Simulation summary

Formula; Symmetry; Method; Result
La2PdSi; P21/m, monoclinic; r2SCAN; "electrons per atom (filled shells, Si 3p) 3.0; band centre from the Fermi level (filled shells, Si 3p) -1.95 eV"
ZrFeIrAl; F-43m; r2SCAN; "electrons per atom (filled shells, Zr 4d) 3.1; band centre from the valence band top (filled shells, Zr 4d) -3.02 eV; electrons per atom (filled shells, Fe 3d) 7.0; band centre from the valence band top (filled shells, Fe 3d) -1.26 eV; electrons per atom (filled shells, Ir 5d) 8.0; band centre from the valence band top (filled shells, Ir 5d) -3.40 eV"
PdF2; P21/c; r²SCAN+rVV10; "electrons per atom (filled shells, Pd 4d) 8.4; band centre from the valence band top (filled shells, Pd 4d) -1.67 eV; electrons per atom (filled shells, F 2p) 5.5; band centre from the valence band top (filled shells, F 2p) -5.34 eV"
AgPtIO6; P-31c, trigonal; r2SCAN; "electrons per atom (filled shells, Ag 4d) 9.8; band centre from the valence band top (filled shells, Ag 4d) -1.33 eV; electrons per atom (filled shells, Pt 5d) 7.6; band centre from the valence band top (filled shells, Pt 5d) -4.13 eV; electrons per atom (filled shells, I 5p) 1.6; band centre from the valence band top (filled shells, I 5p) -7.50 eV"